Simulation summary

r2SCAN+rVV10 shifted to the HSE06 gap gives Tl2RbGeS3 (C2/m) a calculated offset of the absorption onset above the band gap of 0.27 eV, a direct absorption onset at α = 10 μm⁻¹ of 3.04 eV, an α_dir(589 nm) of 0.00 per μm and a theoretical maximum power conversion efficiency of a 0.5 μm thick solar cell from direct absorption of 10.6 %.